CoPtPd2Si5 (P3m1) was studied in HSE06, where its volume per atom equals 15 Å^3/atom.

LiAgCu4Ga2S8 (Amm2) (+2% biaxial strain in the (010) plane, other dimensions held) was studied in r2SCAN, where its electronic DOS in a window of about ±0.4 eV centered on the Fermi energy equals 0.672 states/eV per atom and its average in-plane stress (σ_xx + σ_yy)/2 (tensile > 0) equals 2.887 GPa.